Computed values

DFT (r2SCAN) predicts that Ca2YNbO6 (P21/c) has a bulk modulus of 151 GPa.

DFT (r2SCAN) predicts that cubic V-W-Cr compound V2WCr (Fm-3m, no. 225) has a bulk modulus of 167 GPa.